Simulation summary

crystal; space group; case; theory; remark; result
amorphous Ga-Zn mixed oxide with a molar Ga-to-Zn ratio of 5:1; -; "O atom (bonded to 2 Ga and 1 Zn; 3.79 Å from the defect) at interstitial H (charge -1; as a hydroxyl; nearest metals Ga at 2.4 Å, Ga at 2.5 Å, Zn at 2.8 Å, Ga at 2.9 Å and Ga at 3.0 Å)"; DFT (r2SCAN); "such values missed their lab check; a learned potential made the glass; metals trap two of the electrons; includes a lasting rearrangement of the glass"; "¹⁷O quadrupole coupling constant (C_Q) 5.86 MHz; quadrupole asymmetry parameter η 0.60"
an In dangling bond (backed by two P and one O) near the interface of Al2O3 on In-terminated InP(001); -; 0.4 Å into the InP from interface 2, the lower cation-terminated (001) face of InP against Al2O3, total charge 0, reaction: In-H → H in one of that atom's back bonds; HSE06 + transition-state theory with a kT/h prefactor; "one path at one site in one model; the bonds that change differ from those named; not checked against measurements"; "decadic logarithm of the forward rate constant in 1/s, corrected for zero-point energy, at 125 °C -1.8; decadic logarithm of the forward rate constant in 1/s, corrected for zero-point energy, at 400 °C 4.4"
BF₃ adsorbed at the bare (001) face of monoclinic HfO₂; -; coverage 0.95 per nm², reacted: split into BF2 (on Hf and O) and F (on Hf), 1 B-F bond opened; r2SCAN+rVV10; "not checked against measurements; the surface is metastable, as it has a lower form; other products may be lower"; reactive chemisorption energy, gas-phase reference (negative = exothermic) -4.38 eV
a-SiC:H (42 at.% H, Si₄₀C₄₄H₆₀); -; reaction Si-C + H2S → Si-SH + H-C of one molecule with one Si-C bond, at one 1.9 Å bond picked for a low transition state, with the attacked Si bonded to 4 C, and the leaving C to 4 Si at angles of 84°, 104° and 136° to the bond; r2SCAN+rVV10; "the glass is a bond-switching model; rough, as the saddle's unstable mode wasn't resolved"; transition-state ΔZPE with respect to the free molecule and the bare glass 0.09 eV
amorphous 1:1:4 indium-gallium-zinc oxide; -; "O atom (bonded to 1 In, 1 Ga and 1 Zn; 3.37 Å from the defect) at an O vacancy (charge +2; the missing O was bonded to 4 Zn; nearest metals Zn at 1.9 Å, Zn at 2.0 Å, Zn at 2.2 Å, Zn at 2.5 Å and Zn at 3.4 Å)"; DFT (r2SCAN); "not checked against measurements; a learned potential made the glass; includes a lasting rearrangement of the glass; without the cell's charged background, about 0.2 eV higher per unit of positive charge; with the core hole its sign may differ"; "initial-state oxygen 1s core-electron binding energy minus its mean value in the film without defects 0.47 eV; initial-state oxygen 1s core-electron binding energy minus that of the same atom without the defect 0.59 eV"
gaseous Co(tmeda); -; name: (tetramethylethylenediamine)cobalt; G0W0@ωB97X-D3(BJ)//ωB97X-D3(BJ); "not checked against measurements; a ground state's spin is unsure"; "BE of occupied level 1 (levels counted from the highest, degeneracies grouped) 4.6 eV; BE of occupied level 2 (levels counted from the highest, degeneracies grouped) 4.8 eV; BE of occupied level 3 (levels counted from the highest, degeneracies grouped) 5.3 eV; BE of occupied level 4 (levels counted from the highest, degeneracies grouped) 5.5 eV; BE of occupied level 5 (levels counted from the highest, degeneracies grouped) 6.9 eV; BE of occupied level 6 (levels counted from the highest, degeneracies grouped) 6.9 eV"
first intermediate on the reaction path for Si–Ge cleavage by HF₂⁻(aq) in SiGe modeled as the Si(OH)₃-Ge(GeH₃)₃ cluster; -; "3 further explicit waters, etchant at 1 mol/L, associative path; at this point: adduct"; ωB97M-V/SMD//B3LYP-D4; -; "WBI of the Si–Ge bond to the leaving group 0.80; net atomic charge of the silicon centre from intrinsic atomic orbitals 1.63 e; IAO charge on the leaving Ge -0.24 e; Si-F Wiberg bond order (new bond) 0.41"
hexagonal La2O3; P-3m1; N on O's site next to Si on La's site, charge +3, spin 1/2, on the O site with 4 La at a mean 2.39 Å, about C1 symmetry, nucleus: La with 7 O at 2.33 to 2.80 Å and 1 N at 3.01 Å, 3.01 Å from the atom with the most spin; r2SCAN on HSE06 geometries; -; atomic spin population (Voronoi partitioning) 0.003 electrons